transition-state theory on r²SCAN+rVV10 run on clean (110) facet of W, reaction C3H9Si* + H2O → C3H10OSi + H* at a full inhibitor layer of chlorotrimethylsilane (bound by SiMe3Cl → SiC3H9* + Cl*; 2.0 per nm²), lateral cell area 1.48 nm², under 10 Pa of gas (remark: this method missed its lab check on layers' densities and losses; a higher saddle may lie on the way; includes a rearrangement of the surface; with estimated vibrations) finished: log10(net TOF / s⁻¹) at 150 °C, without competing reactions = -8.0, log10(net TOF / s⁻¹) at 250 °C, without competing reactions = -3.9, log10(net TOF / s⁻¹) at 350 °C, without competing reactions = -1.1, log10(net TOF / s⁻¹) at 450 °C, without competing reactions = 0.8
transition-state theory on r²SCAN+rVV10 run on a-Si3N4 with 4.3 NH2/nm² and 4.3 NH/nm², reaction N-H* + MoO2Cl2 → N-MoO2Cl* + HCl at a full inhibitor layer of CF3C2H4SH (bound by CF3C2H4SH + NH2* → C3H4SF3* + NH3; 3.4 per nm²), lateral cell area 1.16 nm², under 10 Pa of gas (remark: not checked against measurements; an unconfirmed saddle; its edge-sharing tetrahedra may be unusually reactive; one patch of a glass that a learned potential made; the separated products may be too high; the slab has a lower form; with estimated vibrations) finished: log10(net TOF / s⁻¹) at 250 °C, without competing reactions = -9.6, log10(net TOF / s⁻¹) at 400 °C, without competing reactions = -7.6, log10(net TOF / s⁻¹) at 550 °C, without competing reactions = -6.2
transition-state theory on ωB97M-V//r²SCAN+rVV10 run on model SiOCH: methylated a-SiO2, 2.8 Si-CH3 nm⁻², 1.4 OH nm⁻², reaction O-H* + Mo(NMe2)4 → O-Mo(NMe2)3* + HNMe2 (Mo(NMe2)4 = tetrakis(dimethylamido)molybdenum), lateral cell area 1.45 nm², under 10 Pa of gas (remark: r2SCAN+rVV10 missed its lab check on sticking probabilities; its electronic state is in doubt; one patch of a glass that a learned potential made; the slab may have a lower form) finished: log10(net TOF / s⁻¹) at 150 °C, without competing reactions = 4.2, log10(net TOF / s⁻¹) at 250 °C, without competing reactions = 4.1, log10(net TOF / s⁻¹) at 350 °C, without competing reactions = 3.7, log10(net TOF / s⁻¹) at 450 °C, without competing reactions = 3.0
transition-state theory on rev-vdW-DF2//r²SCAN+rVV10 run on non-crystalline HfO2 with 6.7 surface OH groups per square nanometer, reaction O-H* + Ru(EtCp)2 → O-Ru(EtCp)* + EtCpH (Ru(EtCp)2 = bis(ethylcyclopentadienyl)ruthenium) at a full inhibitor layer of (dimethylamino)trimethylsilane (bound by SiMe3(NMe2) + H* → SiC3H9* + C2H7N; 2.5 per nm²), lateral cell area 1.19 nm², under 10 Pa of gas (remark: not checked against measurements; an unconfirmed saddle; one patch of a glass that a learned potential made; with estimated vibrations) finished: log10(net TOF / s⁻¹) at 150 °C, without competing reactions = -31.5, log10(net TOF / s⁻¹) at 250 °C, without competing reactions = -25.8, log10(net TOF / s⁻¹) at 350 °C, without competing reactions = -22.0
transition-state theory on r²SCAN+rVV10 run on non-crystalline Al2O3 with 7.2 surface OH groups per square nanometer, reaction O-H* + HfCl4 → O-HfCl3* + HCl at a full inhibitor layer of aniline (bound by aniline + OH* → C6H6N* + H2O; 4.5 per nm²), less one molecule per cell,, lateral cell area 1.11 nm², under 10 Pa of gas (remark: not checked against measurements; a higher saddle may lie on the way; from a constrained structure, not a true saddle; one patch of a glass that a learned potential made; the slab has a lower form; with estimated vibrations) finished: log10(net TOF / s⁻¹) at 150 °C, without competing reactions = 1.6, log10(net TOF / s⁻¹) at 250 °C, without competing reactions = 3.6, log10(net TOF / s⁻¹) at 350 °C, without competing reactions = 3.5
transition-state theory on optB88-vdW//r²SCAN+rVV10 run on TiN(111) covered by a complete O layer continuing the N sublattice, with H on one third of the O atoms, reaction O-H* + Hf(NO3)4 → O-Hf(NO3)3* + HNO3, lateral cell area 0.93 nm², under 10 Pa of gas (remark: r2SCAN+rVV10 missed its lab check on sticking probabilities; a lower path may exist; includes a rearrangement of the surface) finished: log10(net TOF / s⁻¹) at 150 °C, without competing reactions = -2.6, log10(net TOF / s⁻¹) at 250 °C, without competing reactions = 0.5, log10(net TOF / s⁻¹) at 350 °C, without competing reactions = 2.1, log10(net TOF / s⁻¹) at 450 °C, without competing reactions = 1.6
transition-state theory on rev-vdW-DF2//r²SCAN+rVV10 run on bare Ru(0001), reaction HfI4 → HfI3* + I* at a full inhibitor layer of pyridine (bound by pyridine → pyridine*; 2.5 per nm²), less one molecule per cell,, 1.57 nm² cell, gas at 10 Pa (remark: not checked against measurements; other bonds change too; the inhibitors move aside, over an unknown barrier; the product can fall back, so it assumes a further step that takes 1 s; with estimated vibrations) finished: log10(net TOF / s⁻¹) at 150 °C, without competing reactions = -1.1, log10(net TOF / s⁻¹) at 250 °C, without competing reactions = -0.8, log10(net TOF / s⁻¹) at 350 °C, without competing reactions = -0.5
transition-state theory on r²SCAN+rVV10 run on bare Cu(111), reaction [C8H20NSi]* + HfCp(NMe2)3 → NMe2* + [C8H20NSi]Hf(C5H5)(NMe2)2* (HfCp(NMe2)3 = (cyclopentadienyl)tris(dimethylamido)hafnium) at a full inhibitor layer of butyl(dimethylamino)dimethylsilane (bound by SiMe2(nBu)(NMe2) → SiC8H20N* + ½ H2; 1.3 per nm²), less one molecule per cell,, 1.48 nm² cell, gas at 10 Pa (remark: not checked against measurements; from a constrained structure, not a true saddle; the final products' energy is unknown; with estimated vibrations) finished: log10(net TOF / s⁻¹) at 150 °C, without competing reactions = -20.3, log10(net TOF / s⁻¹) at 250 °C, without competing reactions = -16.9, log10(net TOF / s⁻¹) at 350 °C, without competing reactions = -14.5
transition-state theory on r²SCAN+rVV10 run on clean (110) facet of Mo, reaction ZnEt2 → ZnC2H5* + C2H5* (ZnEt2 = diethylzinc), lateral cell area 1.12 nm², under 10 Pa of gas (remark: this method missed its lab check on sticking probabilities; from a constrained structure, not a true saddle; with estimated vibrations) finished: log10(net TOF / s⁻¹) at 150 °C, without competing reactions = -14.3, log10(net TOF / s⁻¹) at 250 °C, without competing reactions = -9.2, log10(net TOF / s⁻¹) at 350 °C, without competing reactions = -5.7, log10(net TOF / s⁻¹) at 450 °C, without competing reactions = -3.2
transition-state theory on optB88-vdW//r²SCAN+rVV10 run on non-crystalline Ta2O5 with 4.7 surface OH groups per square nanometer, reaction O-H* + HfCpCl3 → O-HfCl3* + CpH (HfCpCl3 = trichloro(cyclopentadienyl)hafnium), lateral cell area 1.27 nm², under 10 Pa of gas (remark: r2SCAN+rVV10 missed its lab check on sticking probabilities; includes a surface proton's move; one patch of a glass that a learned potential made; other bonds change too; the slab has a lower form; with estimated vibrations) finished: log10(net TOF / s⁻¹) at 150 °C, without competing reactions = -1.1, log10(net TOF / s⁻¹) at 250 °C, without competing reactions = 1.5, log10(net TOF / s⁻¹) at 350 °C, without competing reactions = 3.1, log10(net TOF / s⁻¹) at 450 °C, without competing reactions = 2.9